Relaxed structures from a DFT study of N on O's site near the interface of amorphous HfO2 on amorphous InGaZn4O7

They can include metastable forms and reference structures, such as a clean host or a free molecule. Learned potentials proposed many of the starting structures, and made any amorphous part.

A periodic cell (Ga22Hf80In22NO313Zn88, charge +4, net moment 1 μB), relaxed in HSE06:
526
Lattice="11 11 0 -11 11 0 0 0 26.5684" pbc="T T T"
O -6.495 8.55 0.077
O 4.64 8.651 0.112
Zn 9.87 11.944 0.304
N 8.743 9.244 0.363
O 0.016 18.177 0.472
O 3.025 6.509 0.592
O 0 7.084 0.551
O 3.023 17.416 0.595
O 7.485 9.008 0.683
In 1.389 2.565 0.842
O -4.132 8.97 0.868
O -1.221 9.461 0.904
In 1.516 13.422 0.902
Zn -3.505 17.797 1.028
Zn -3.606 7.092 1.09
O -8.972 9.89 1.06
O 9.263 10.207 1.129
Zn 0.239 10.719 1.085
O -4.783 5.555 1.266
Zn -5.08 12.728 1.332
O -4.857 16.449 1.288
O 1.407 4.518 1.414
Zn -7.979 8.314 1.408
Zn 3.035 8.381 1.398
Zn 5.014 13.023 1.386
O 1.963 9.932 1.526
O -5.812 10.922 1.508
O 5.19 11.098 1.452
O 1.324 15.415 1.501
In -2.942 10.5 1.567
In 7.257 10.857 1.894
O -0.471 1.837 1.956
Zn 4.405 5.942 1.986
Zn 4.427 16.854 1.966
Zn -7.69 11.036 2.072
O -0.07 12.538 2.078
Zn -0.799 7.867 2.193
Zn -0.721 18.697 2.225
Zn 3.387 10.928 2.326
O -3.139 12.41 2.28
Zn -5.378 9.138 2.45
O -8.525 12.78 2.442
O 2.78 12.824 2.492
O -5.663 14.118 2.523
O 5.116 14.526 2.511
O -2.501 18.116 2.644
Zn -4.166 4.379 2.724
O -2.137 15.074 2.709
Zn -4.134 15.235 2.691
O -2.217 4.132 2.772
O -2.558 7.247 2.791
O -6.668 7.771 2.8
Ga -1.667 13.331 2.787
O 4.112 7.673 2.915
Ga -1.88 2.388 3.059
O 7.506 12.483 3.106
Zn 1.432 5.155 3.185
Zn 1.453 16.149 3.248
O 3.44 5.308 3.617
O -3.934 9.959 3.565
Zn 0.871 1.853 3.661
O 0.113 6.506 3.681
O 6.93 9.793 3.718
In -7.327 14.124 3.687
O 3.389 16.494 3.679
O 0.116 17.471 3.674
Zn 5.357 8.756 3.766
Zn 1.015 12.801 3.751
O -0.743 9.176 3.945
O -7.06 10.578 3.943
In 3.672 14.308 3.907
O -0.708 20.094 3.909
O 4.139 10.458 4.125
In -2.044 16.675 4.128
In -2.013 5.722 4.168
O 1.661 3.506 4.389
Zn -2.791 8.672 4.43
Zn -5.255 11.218 4.351
Zn 5.937 11.476 4.427
O -1.027 12.855 4.526
O 1.671 14.513 4.464
Ga 3.719 18.158 4.495
O -0.965 1.85 4.619
O -3.998 4.926 4.639
Zn 8.358 8.813 4.645
O -4.009 15.89 4.574
O 2.219 19.346 4.575
Ga 3.458 6.89 4.694
O 2.171 8.357 4.656
Zn -0.898 10.934 4.736
Zn 10.244 10.883 4.738
Ga 0.382 7.959 4.801
Ga 0.445 18.899 4.805
O -6.037 13.083 5.032
O -9.731 11.291 5.102
O 1.352 11.311 5.11
O 4.995 13.162 5.074
Ga -8.257 10.049 5.169
Ga 2.759 10.013 5.241
O 5.075 7.559 5.481
Zn -4.702 14.386 5.5
Zn 6.403 14.406 5.578
O -2.724 7.203 5.691
O -5.952 7.426 5.702
O -2.771 18.175 5.653
Zn 1.037 4.669 5.879
O -0.964 4.968 5.873
O -1.035 15.939 5.853
Zn 0.954 15.663 5.977
Zn -4.5 6.176 6.138
O -2.109 10.425 6.143
O 8.901 10.357 6.071
Zn -1.467 14.036 6.113
Zn -4.529 17.179 6.05
Zn -1.404 3.079 6.208
O 2.437 6.073 6.223
O -4.997 10.877 6.345
O 6.044 10.91 6.377
O 2.221 17.019 6.447
Ga 1.169 1.368 6.642
O 0.098 7.913 6.614
O 0.023 18.912 6.572
Ga 1.192 12.344 6.675
O -3.276 13.44 6.727
O 7.798 13.42 6.745
Zn -5.643 9.02 6.769
Zn 5.342 9.047 6.82
Zn -6.357 12.296 6.764
Zn 4.686 12.328 6.809
O 3.326 9.5 6.944
O -7.648 9.59 6.862
Ga -3.339 11.526 6.936
O 5.329 15.529 6.936
O -5.642 15.608 6.883
O 0.495 3.03 6.958
Ga 7.733 11.51 6.951
O 0.423 13.966 6.952
In -1.58 17.553 7.329
In -1.544 6.573 7.351
Zn -0.827 9.566 7.383
O 2.864 12.128 7.42
O -8.177 12.161 7.409
Zn -0.766 20.568 7.405
Zn 3.657 16.283 7.517
Zn 3.685 5.267 7.565
Zn 1.969 7.674 7.607
O 0.032 0.363 7.695
O 0.137 11.273 7.727
Zn 1.853 18.526 7.688
O -3.383 5.538 7.993
O -3.372 16.533 8.018
O 6.308 8.337 8.353
O -4.66 8.351 8.36
Ga -8.33 10.453 8.448
In -4.426 14.681 8.418
Ga 2.66 10.474 8.518
O 5.253 13.03 8.534
O -5.78 13.058 8.485
In 6.543 14.696 8.484
O -3.329 11.283 8.744
O 7.733 11.253 8.749
Zn 0.64 14.89 8.747
O -0.312 16.59 8.725
O -1.629 19.391 8.742
Zn 0.64 3.896 8.767
O -0.341 5.565 8.758
O 3.457 6.898 8.849
O -1.625 8.392 8.756
O 1.394 20.117 8.768
O 2.606 4.163 8.923
O 1.461 9.104 8.883
O 2.603 15.133 8.945
O 3.461 17.905 8.912
Zn -7.7 13.352 9.216
Zn 3.322 13.354 9.244
Ga 0.255 0.924 9.449
Zn -6.364 8.352 9.46
Zn 4.609 8.351 9.503
Ga 0.238 11.925 9.459
In -4.24 6.476 9.631
O -6.798 10.253 9.572
O 4.196 10.26 9.626
Zn -5.253 11.557 9.582
In -4.266 17.457 9.638
Zn 5.747 11.548 9.653
In 7.694 9.339 9.799
In -3.308 9.369 9.804
O -8.948 11.747 9.818
O -0.32 13.594 9.829
O -0.252 2.59 9.89
O 2.042 11.795 9.85
O -5.672 15.913 10.024
O 5.369 15.912 10.05
In -0.098 8.943 10.299
In -0.089 19.941 10.294
O -0.909 10.875 10.375
O 10.137 10.875 10.399
Zn -2.755 12.381 10.435
Zn 8.284 12.369 10.419
O -3.65 14.148 10.402
O 7.38 14.13 10.416
In 3.292 5.517 10.482
Ga -0.727 5.918 10.495
In 3.315 16.494 10.475
Ga -0.721 16.925 10.461
O -2.571 6.119 10.906
O -4.93 8.001 10.86
O 6.073 8.009 10.859
O -2.567 17.125 10.882
O 0.535 18.137 11.039
O 0.514 7.136 11.064
O -4.112 11.007 11.087
O 6.943 10.988 11.091
O -6.958 13.101 11.051
O 4.087 13.098 11.063
Zn 5.59 14.349 11.386
Zn -5.447 14.357 11.357
O -2.092 8.878 11.494
In -7.622 10.994 11.505
O -2.066 19.862 11.483
In 3.318 11.009 11.557
Zn -2.576 15.278 11.645
Zn -2.565 4.269 11.657
O -0.563 4.553 11.749
O -0.575 15.579 11.724
Zn -0.224 13.653 11.785
Zn -0.201 2.616 11.855
O -9.354 9.81 11.903
O 1.578 9.853 11.946
O 3.697 6.981 12.006
O 2.311 4.59 12.115
Zn 2.04 8.002 12.132
O 2.289 15.626 12.097
O 3.729 17.896 12.097
Zn 2.079 18.948 12.119
Zn -1.599 10.64 12.232
Zn 9.369 10.625 12.23
O -1.919 12.627 12.283
O 9.092 12.617 12.287
Zn 2.763 13.708 12.426
Zn -8.246 13.644 12.482
Zn -2.701 18.379 12.543
Zn -2.736 7.406 12.565
Ga -5.829 7.968 12.551
Ga 5.155 7.981 12.577
O -6.301 9.738 12.569
O 4.723 9.778 12.579
Zn -4.654 10.795 12.939
Zn 6.383 10.797 12.937
O 1.03 12.874 12.997
Zn 0.578 5.476 13.081
Zn 0.541 16.503 13.092
O 1.002 1.798 13.16
O -5.851 15.022 13.16
O 5.148 15.031 13.164
O 6.529 7.034 13.414
O -4.506 7.052 13.463
O -7.253 11.949 13.461
O 3.713 11.981 13.468
O -2.818 4.117 13.581
Zn 3.504 5.088 13.636
Zn -9.944 10.802 13.568
O -2.814 15.121 13.575
Zn 3.503 16.177 13.595
O 1.374 7.171 13.743
Zn 1.014 10.91 13.698
O -4.458 12.623 13.786
O 6.548 12.628 13.757
Ga -2.737 13.291 13.846
O 1.388 18.22 13.756
O -1.473 6.691 13.883
O -0.825 10.01 13.876
Ga 8.271 13.285 13.851
O -1.44 17.668 13.879
O -0.781 21.009 13.853
Zn -4.522 5.093 14.016
Zn -4.51 16.086 14.004
Zn -0.277 8.159 14.292
O -3.881 9.609 14.298
O 7.201 9.601 14.272
Zn -0.281 19.154 14.339
O 2.98 14.253 14.442
O 2.977 3.195 14.46
Zn 4.082 10.309 14.615
O -0.035 4.329 14.681
O 4.525 8.255 14.696
Zn -6.971 10.314 14.655
Hf -6.166 13.246 14.707
Hf 4.826 13.256 14.662
O -0.049 15.311 14.664
O -6.553 8.322 14.786
O 2.18 9.799 14.891
O -8.935 9.952 15.035
Hf 1.154 13.731 14.994
Hf 1.142 2.781 15.098
O -1.736 12.529 15.177
O 9.307 12.529 15.158
Hf -1.73 5.296 15.348
O 3.127 5.838 15.387
Hf 2.56 7.784 15.36
Hf -2.305 10.351 15.367
Hf 8.771 10.354 15.371
Hf -1.701 16.291 15.375
O 3.109 16.846 15.399
Hf 2.527 18.782 15.433
Hf 6.529 7.876 15.483
O -3.742 5.924 15.639
Hf -4.545 7.868 15.561
O 0.935 11.914 15.636
O -3.708 16.934 15.627
O 4.809 11.715 16.008
O -5.809 14.827 15.997
O 5.158 14.813 15.991
O 0.628 7.997 16.116
O -2.576 8.373 16.114
O -6.255 11.729 16.064
O 0.606 18.858 16.15
O -2.504 19.366 16.099
O -2.779 3.79 16.244
O -2.776 14.792 16.25
O 0.838 1.269 16.293
O -0.792 10.03 16.614
O -3.498 11.473 16.568
O 7.584 11.457 16.572
O -0.696 21.008 16.582
O 1.861 14.337 16.823
O 1.927 3.519 16.863
Hf 1.277 10.292 16.854
O 5.332 6.521 16.987
O -5.653 6.564 17.031
O 5.893 9.089 16.984
Hf -9.688 10.377 17.028
Hf 3.433 15.641 17.014
Hf 3.482 4.789 17.09
O -1.174 6.049 17.129
O -5.174 9.095 17.071
O -8.164 8.788 17.237
O 2.886 8.759 17.164
Hf -2.259 13.06 17.199
Hf 8.789 13.089 17.201
O -1.208 17.038 17.201
Hf -4.389 4.717 17.381
Hf -0.937 8.063 17.407
Hf -4.384 15.706 17.353
Hf -0.913 19.063 17.448
Hf -5.182 11.049 17.705
Hf 5.874 11.064 17.655
O -0.738 14.494 18.035
O -0.729 3.511 18.066
Hf 4.477 7.94 18.138
O 1.942 11.682 18.087
Hf -6.592 7.909 18.235
O 2.955 17.177 18.241
O -0.874 1.021 18.349
O -0.865 12.032 18.307
O 7.25 13.809 18.291
O -3.736 13.854 18.323
Hf 0.967 2.276 18.397
O 3.006 6.25 18.397
O -8.953 11.596 18.43
Hf 0.923 13.295 18.499
O 4.875 15.225 18.46
O -6.087 15.251 18.476
O 0.313 9.363 18.616
O -3.296 5.797 18.75
O 0.285 20.427 18.67
O -3.345 16.832 18.806
O -2.236 8.642 18.907
O 4.732 9.871 18.931
O -2.269 19.653 18.915
O -6.365 9.876 19.02
O -3.531 11.221 19.021
O 7.469 11.216 19.036
Hf -1.421 5.098 19.183
O -5.896 12.466 19.237
O 5.098 12.462 19.207
Hf -1.468 16.021 19.184
O 2.302 3.749 19.309
O 2.305 14.745 19.258
O 0.334 6.804 19.371
O 0.406 17.935 19.43
Hf -1.638 10.569 19.545
Hf 9.364 10.599 19.578
O -5.313 7.419 19.801
O 5.594 7.39 19.791
Hf -6.802 14.21 20.043
Hf 1.911 16.674 19.996
Hf 1.847 5.614 20.126
Hf 4.176 14.187 20.051
Hf -3.349 18.561 20.183
Hf -3.308 7.655 20.275
Hf 1.055 8.698 20.339
Hf -3.818 12.933 20.287
Hf 7.183 12.945 20.258
O -2.391 3.62 20.361
O -2.367 14.594 20.385
O 2.904 18.607 20.426
Hf 1.138 19.768 20.352
O 0.564 2.048 20.487
Hf 4.362 10.924 20.544
O 0.629 12.938 20.511
O 2.411 10.228 20.556
Hf -6.671 10.94 20.632
O -0.052 15.607 20.672
O -0.094 4.66 20.785
O 2.7 7.506 20.761
O -2.043 12.063 20.833
O -1.989 6.382 20.934
O 8.94 12.095 20.868
O -1.916 17.416 20.888
O -0.112 10.28 21.037
O -8.587 10.229 21.095
O -5.092 14.381 21.081
O 5.891 14.36 21.095
O 3.612 16.002 21.121
O -0.083 21.392 21.052
O 3.6 4.956 21.235
O 3.326 12.608 21.186
O -7.638 12.678 21.2
O -2.607 9.485 21.29
O 8.4 9.505 21.323
O -4.858 11.481 21.432
O 6.162 11.483 21.428
Hf -1.001 13.63 21.54
Hf -1.049 2.735 21.55
Hf 4.684 7.309 21.635
Hf -6.254 7.389 21.616
O 4.764 9.379 21.84
Hf 1.572 11.635 21.794
Hf -9.435 11.923 21.844
O -6.243 9.399 21.94
O 0.011 7.91 22.068
O 6.743 7.896 22.065
O -4.237 7.965 22.141
O 0.228 19.217 22.139
O 1.406 16.949 22.2
O 1.428 5.815 22.368
Hf -0.737 16.726 22.368
Hf -0.755 5.87 22.463
O 5.759 5.84 22.65
O -5.193 5.872 22.56
Hf 6.671 9.938 22.596
Hf -4.358 10.01 22.702
O -3.145 13.462 22.662
O 7.882 13.52 22.7
Hf -1.083 9.804 22.842
Hf 9.871 9.95 22.791
O 1.802 2.999 22.93
O -0.148 12.137 22.923
Hf -4.444 15.003 22.927
Hf 6.573 15.081 22.902
O -0.239 1.125 22.966
O 1.61 9.701 23.013
Hf 2.951 4.547 23.14
O 1.838 14.354 23.1
Hf 3.061 15.789 23.072
O -0.688 14.862 23.15
O 3.552 18.088 23.248
O -0.657 3.855 23.25
O -2.713 16.435 23.336
O -2.668 5.447 23.409
O 3.65 7.317 23.382
Hf 1.626 7.66 23.424
Hf 1.512 18.534 23.538
O -2.674 10.827 23.583
O 8.255 10.865 23.609
O -6.359 14.418 23.602
O 4.656 14.541 23.586
O -2.166 19.264 23.713
O -2.078 8.192 23.761
O 2.286 11.999 23.769
O -8.811 11.615 23.885
Hf -3.904 18.001 23.99
Hf -3.827 7.06 24.056
O -5.248 11.526 24.218
O 5.686 11.7 24.228
O -0.077 17.565 24.348
O 6.127 8.935 24.432
Hf 0.529 2.396 24.481
O 0.058 6.695 24.509
O -4.872 8.85 24.478
Hf 0.534 13.473 24.483
Hf -3.214 12.481 24.629
Hf 7.628 12.532 24.578
O 0.04 20.468 24.595
Hf 3.93 12.975 24.715
O 2.557 5.631 24.824
O -0.21 9.656 24.766
Hf -6.953 12.798 24.801
O 2.363 16.767 24.817
Zn -1.838 4.153 24.905
O -3.812 14.551 24.934
O 7.214 14.59 24.943
Zn -1.882 15.151 24.889
Hf 1.808 10.41 24.98
O 2.426 19.524 25.015
O -1.445 13.099 25.095
O -5.364 6.092 25.153
O 5.649 6.12 25.231
O -1.538 1.982 25.285
O 2.224 8.415 25.262
Hf -7.027 7.131 25.422
Hf -1.164 18.928 25.427
O 2.378 2.804 25.52
Hf 3.993 7.194 25.462
Hf -9.123 10.38 25.612
O 2.329 13.922 25.646
Hf -1.098 8.059 25.652
O 3.658 11.078 25.694
O -0.054 15.137 25.723
O 0.017 4.051 25.756
O -2.746 17.759 25.792
O -2.759 6.955 25.885
Hf 5.524 10.32 25.895
O -7.243 11.064 25.859
Hf -5.359 10.153 26.039
O 0.686 0.972 26.143
O 0.829 11.848 26.082
O 4.956 13.758 26.238
Zn -5.125 15.349 26.197
Zn 5.967 15.439 26.217
Hf 1.15 5.655 26.334
O -3.697 11.408 26.325
O -5.911 13.554 26.289
O 7.202 11.525 26.369
Hf 1.116 16.56 26.449
